{"formula": "C1 Hf1 N2 Ti2", "sg": "P3̄m1", "case": "substitutional sulfur on the nitrogen site (site 3 of 3), 1-in-16 replacement", "xc": "HSE06 hybrid DFT", "density of states within about 0.4 eV of the Fermi level [states/eV per atom]": 0.277}
{"formula": "Ba3LaAg4", "sg": "P4/mmm", "case": "(110) surface, 8.3 Å film", "xc": "r2SCAN meta-GGA", "computed band gap [eV]": 0.00}
{"formula": "Pu3 Si2", "sg": "P4/mbm", "case": "substitutional aluminum on the silicon site, 1-in-12 replacement", "xc": "DFT (PBEsol)", "density of states within about 0.4 eV of the Fermi level [states/eV per atom]": 3.018, "spin polarisation near the Fermi level [%]": 75.30, "net spin moment of the cell [μB]": 98.69, "largest spin moment on one atom [μB]": 4.928}
{"formula": "Ba4 In1 Zn2", "sg": "R3̄m", "case": "(101̄1) surface, 4.9-Å-thick slab", "xc": "r2SCAN meta-GGA", "surface energy [J/m²]": 0.40}
{"formula": "SiGe", "sg": "Imm2", "xc": "r2SCAN meta-GGA", "lattice constant a [Å]": 7.851, "lattice constant b [Å]": 7.853, "lattice constant c [Å]": 11.07}
{"formula": "α-germanium nitride", "case": "substitutional manganese on the germanium site (site 2 of 2), 1-in-12 replacement", "xc": "PBEsol+DMFT", "largest lasting moment of a d shell in the paramagnet [μB]": 2.904, "largest instantaneous moment of a d shell [μB]": 3.152}
{"formula": "bismuth vanadate (BiVO₄)", "sg": "C2", "xc": "MS2", "remark": "doubtful: it includes the strain energy of another functional's geometry", "formation energy [eV per atom]": -1.97}
{"formula": "Bi1 K2 Mg4 Rb2 Sb3", "sg": "I4mm", "xc": "r2SCAN meta-GGA", "volume [Å³ per atom]": 33.6}
{"formula": "Cu8GaAl2", "sg": "P-1", "case": "(100) surface, 3.5 Å film", "xc": "r2SCAN meta-GGA", "computed band gap [eV]": 0.00}
{"formula": "Ba2 Cu3 O2 Se2", "sg": "I4/mmm", "case": "(100) surface, 6.0-Å-thick slab", "xc": "r2SCAN meta-GGA", "remark": "doubtful", "work function [eV]": 3.77}
{"formula": "Bi1 Ca2 O1 Sb1 Sr2", "sg": "I4mm", "xc": "SevenNet-l3i5+D3(BJ) (machine-learned potential)", "bulk modulus [GPa]": 47}
{"formula": "SrGaSi", "sg": "P-6m2", "xc": "r2SCAN meta-GGA", "computed band gap [eV]": 0.00}